Calculated properties

At the r2SCAN+rVV10 level, the Hacac(enol)/clean RuO2(110) adsorption system (molecularly adsorbed at 0.85 per nm²) (remark: the slab's magnetism is unchecked; the slab's magnetism is probably much exaggerated; at best metastable, as a reacted form is lower in r2SCAN+rVV10) shows a deformation energy of the surface of 2.03 eV, a deformation energy of the adsorbate of 4.68 eV, an interaction energy of the deformed adsorbate and surface of -8.93 eV and a nonlocal dispersion term of the adsorption energy of -0.61 eV. According to RPBE, a single W adatom on bare CoSi2(111), ending in a Si-Co-Si trilayer (no reaction with the surface) (remark: the same calculation in r2SCAN+rVV10 missed its lab check) has a binding energy against the free atom (positive if bound) of 6.87 eV. At the rev-vdW-DF2 level, Ti4P3 [#220] shows a shortest P-Ti distance of 2.455 Å and a shortest Ti-Ti distance of 2.861 Å. According to HSE06 on r2SCAN+rVV10 geometries, planar-constrained hexagonal h-AlN with 16.7% of the cations replaced by B (epitaxial constraint: wurtzite-phase (0001), biaxial strain +1%, single quasirandom configuration, Al40B8N48) (remark: this method missed its lab check) has a calculated band gap (counting any defect levels) of 4.37 eV. According to DD-r2SCAN, a silicon vacancy in low quartz (silica) (overall spin moment 1 μB when the defect charge is -1, 0 μB when it is -2, metastable arrangement when it is -2) (remark: one charge is never the lowest (negative U)) has a mass-weighted displacement ΔQ between the charge states (-1/-2) of 10.62 amu^½ Å and a largest displacement of an atom between the charge states (-1/-2) of 1.15 Å. At the transition-state theory on optB88-vdW//r2SCAN+rVV10 level, the reaction SiMe2Cl2 → SiC2H6Cl* + Cl* (SiMe2Cl2 = dichlorodimethylsilane) on amorphous Si3N4, surface groups: 4.3 NH2/nm² + 4.3 NH/nm² (cell footprint 1.16 nm², gas pressure set to 10 Pa) (remark: r2SCAN+rVV10 missed its lab check on sticking probabilities; its edge-sharing tetrahedra may be unusually reactive; one patch of a glass that a learned potential made; the product can fall back, so it assumes a further step that takes 1 s; the slab has a lower form; with estimated vibrations) shows a log10 of the net rate per site in s⁻¹, ignoring competing reactions (150 °C) of -3.4, a log10 of the net rate per site in s⁻¹, ignoring competing reactions (250 °C) of -5.2, a log10 of the net rate per site in s⁻¹, ignoring competing reactions (350 °C) of -6.6 and a log10 of the net rate per site in s⁻¹, ignoring competing reactions (450 °C) of -7.6. According to ωB97M-V//ωB97X-D3(BJ), the gas-phase dissociative ionization e⁻ + AlCl(NEt2) → AlCl⁺ + NEt2 + 2 e⁻ (remark: not checked against measurements) has a thermochemical threshold energy at 0 K of 10.93 eV. At the HSE06 ΔSCF on r2SCAN geometries level, an In atom (neighbours O at 2.02, 2.10, 2.18 and 2.23 Å; H at 1.88 Å; nearest metal In at 3.24 Å; 1.88 Å from the defect) at an O vacancy holding two H (charge 0; as two H on metals; the missing O was bonded to 4 In; nearest metals In at 2.1 Å, In at 2.3 Å, In at 2.3 Å, In at 2.5 Å and Zn at 3.5 Å) in low-density amorphous InGaZnO4 (5.53 g/cm³) (remark: not checked against measurements; a learned potential made the glass; the structure isn't a minimum in HSE06) shows a core-level In 3d binding-energy shift (relative to its element's mean in the defect-free film) of 0.20 eV.